Within transition-state theory on r2SCAN+rVV10 (no better than guessing on published processes), the initial uptake of MoOCl4 after the inhibitor acetylacetone (enol) (100 Pa; a full layer wherever it stays) on TiN(100) (bare) versus OH-terminated a-SiO2 at 4.1 per nm² (precursor at 10 Pa) (remark: this method missed its lab check on sticking probabilities; first steps on ideal surfaces, not a film's selectivity; one patch of a glass that a learned potential made; the limits are for a further step that takes 1 s or no time; the slab has a lower form; this approach missed its lab check on selectivity; uptake on TiN(100) may be too high) is found to have a lower limit of log10 of the uptake rate on TiN(100) over that on SiO2 (550 °C) of -2.9 and a upper limit of log10 of the uptake rate on TiN(100) over that on SiO2 (550 °C) of 2.3.